First-principles data

| compound | system | functional | remark | infrared intensity (per cell, field normal to the surface) [km/mol] |
|---|---|---|---|---|
| α-cristobalite SiO2(101) with 4.9 single silanols per nm² | band of the antisymmetric B-Cl stretch of Cl bonded to B (mixed with the skeletal bend at B bonded to two Cl and O; one mode per cell) at the reacting site after the step O-H* + BCl3 → O-BCl2* + HCl, 1.6 nm² cell | r2SCAN+rVV10 | not checked against measurements; the product may have lower forms | 31 |